DFT results

Nb5TaN6 (P-6, hexagonal) by HSE06 hybrid DFT → bulk modulus 321 GPa